Computed values

crystal	symmetry	method	result
delafossite AgAlO2	R-3m, No. 166	GGA-PBEsol	stiffness matrix element C44 20.42 GPa; highest zone-center phonon frequency of the computed cell 695.5 1/cm; Poisson's ratio (Hill) 0.333
Mg3Cd2ZnSe6	P3m1, No. 156	LMBJ	effective mass of electrons 0.24 m_e